{"compound": "a-In–Ga–Zn–O with cation ratio In:Ga:Zn = 3:2:1", "system": "Ga atom (bonded to 4 O; 3.56 Å from the defect) at an O vacancy holding two H (charge 0; as two H on metals; the missing O was bonded to 2 In and 2 Ga; nearest metals Ga at 1.6 Å, Ga at 1.9 Å, In at 2.9 Å, In at 3.4 Å and In at 3.5 Å)", "method": "DFT-r2SCAN", "remark": "not checked against measurements; a learned potential made the glass; includes a lasting rearrangement of the glass; with the core hole its sign may differ", "initial-state Ga 1s core-level binding energy shift relative to the Ga average in the defect-free film [eV]": 0.47, "initial-state ΔBE(Ga 1s) vs. the same atom without the defect [eV]": 0.25}
{"compound": "a-In–Ga–Zn–O with cation ratio In:Ga:Zn = 1:2:1", "system": "Ga atom (bonded to 4 O; 2.41 Å from the defect) at interstitial H (charge -1; as a hydroxyl; nearest metals Ga at 2.3 Å, Ga at 2.4 Å, In at 2.5 Å, Ga at 2.6 Å and In at 2.9 Å)", "method": "DFT-r2SCAN", "remark": "not checked against measurements; a learned potential made the glass; metals trap two of the electrons, and in HSE06 such forms are almost never as stable as charge +1; includes a lasting rearrangement of the glass; without the cell's charged background, about 0.2 eV higher per unit of positive charge; with the core hole its sign may differ", "initial-state Ga 1s core-level binding energy shift relative to the Ga average in the defect-free film [eV]": 0.00, "initial-state ΔBE(Ga 1s) vs. the same atom without the defect [eV]": 0.07}
{"compound": "a-In–Ga–Zn–O with cation ratio In:Ga:Zn = 1:4:1", "system": "Ga atom (bonded to 4 O; to 5 O without the defect; 2.32 Å from the defect) at an O vacancy (charge +2; the missing O was bonded to 2 Ga and 1 Zn; nearest metals Ga at 2.0 Å, Ga at 2.3 Å, Ga at 2.6 Å, Zn at 2.7 Å and In at 3.4 Å)", "method": "DFT-r2SCAN", "remark": "not checked against measurements; a learned potential made the glass; includes a lasting rearrangement of the glass; without the cell's charged background, about 0.2 eV higher per unit of positive charge; with the core hole its sign may differ", "initial-state Ga 1s core-level binding energy shift relative to the Ga average in the defect-free film [eV]": 0.25, "initial-state ΔBE(Ga 1s) vs. the same atom without the defect [eV]": 0.28}
{"compound": "amorphous indium gallium oxide with an atomic In:Ga ratio of 1:5", "system": "Ga atom (bonded to 4 O; to 5 O without the defect; 2.24 Å from the defect) at an O vacancy (charge +2; the missing O was bonded to 3 Ga; nearest metals Ga at 2.2 Å, Ga at 2.3 Å, Ga at 2.3 Å, Ga at 3.4 Å and In at 3.4 Å)", "method": "DFT-r2SCAN", "remark": "not checked against measurements; a learned potential made the glass; without the cell's charged background, about 0.2 eV higher per unit of positive charge; with the core hole its sign may differ", "initial-state Ga 1s core-level binding energy shift relative to the Ga average in the defect-free film [eV]": 0.63, "initial-state ΔBE(Ga 1s) vs. the same atom without the defect [eV]": 0.72}
{"compound": "amorphous gallium zinc oxide with an atomic Ga:Zn ratio of 2:1", "system": "Ga atom (neighbours O at 1.78, 1.80 and 1.80 Å; nearest metal Zn at 2.99 Å; 2.55 Å from the defect) at an O vacancy (charge +2; the missing O was bonded to 3 Ga and 1 Zn; nearest metals Ga at 2.4 Å, Ga at 2.4 Å, Ga at 2.5 Å, Zn at 2.7 Å and Zn at 3.0 Å)", "method": "DFT-r2SCAN", "remark": "not checked against measurements; a learned potential made the glass; includes a lasting rearrangement of the glass; without the cell's charged background, about 0.2 eV higher per unit of positive charge; with the core hole its sign may differ", "initial-state Ga 1s core-level binding energy shift relative to the Ga average in the defect-free film [eV]": 1.21, "initial-state ΔBE(Ga 1s) vs. the same atom without the defect [eV]": 1.16}
{"compound": "amorphous gallium zinc oxide with an atomic Ga:Zn ratio of 1:1", "system": "Ga atom (bonded to 6 O; 2.95 Å from the defect) at interstitial H (charge -1; as H on metal; nearest metals Ga at 1.6 Å, Zn at 2.1 Å, Ga at 2.9 Å, Zn at 3.0 Å and Zn at 3.3 Å)", "method": "DFT-r2SCAN", "remark": "not checked against measurements; a learned potential made the glass; usually not the lowest form at this charge; without the cell's charged background, about 0.2 eV higher per unit of positive charge; with the core hole its sign may differ", "initial-state Ga 1s core-level binding energy shift relative to the Ga average in the defect-free film [eV]": -0.08, "initial-state ΔBE(Ga 1s) vs. the same atom without the defect [eV]": -0.13}
{"compound": "a-In–Ga–Zn–O with cation ratio In:Ga:Zn = 2:3:1", "system": "Ga atom (bonded to 4 O; 3.43 Å from the defect) at an O vacancy holding one H (charge +1; as H on metal; the missing O was bonded to 2 Ga and 1 Zn; nearest metals Ga at 1.7 Å, Ga at 1.7 Å, Zn at 2.6 Å, Ga at 3.5 Å and Zn at 3.5 Å)", "method": "DFT-r2SCAN", "remark": "not checked against measurements; a learned potential made the glass; includes a lasting rearrangement of the glass; without the cell's charged background, about 0.2 eV higher per unit of positive charge; with the core hole its sign may differ", "initial-state Ga 1s core-level binding energy shift relative to the Ga average in the defect-free film [eV]": 0.26, "initial-state ΔBE(Ga 1s) vs. the same atom without the defect [eV]": -0.05}
{"compound": "amorphous gallium zinc oxide with an atomic Ga:Zn ratio of 5:1", "system": "Ga atom (bonded to 5 O; to 4 O without the defect; 2.45 Å from the defect) at interstitial H (charge -1; as a hydroxyl; nearest metals Ga at 2.4 Å, Ga at 2.5 Å, Ga at 2.5 Å, Ga at 2.7 Å and Ga at 2.9 Å)", "method": "DFT-r2SCAN", "remark": "not checked against measurements; a learned potential made the glass; metals trap two of the electrons; includes a lasting rearrangement of the glass; without the cell's charged background, about 0.2 eV higher per unit of positive charge; with the core hole its sign may differ", "initial-state Ga 1s core-level binding energy shift relative to the Ga average in the defect-free film [eV]": -0.27, "initial-state ΔBE(Ga 1s) vs. the same atom without the defect [eV]": -0.40}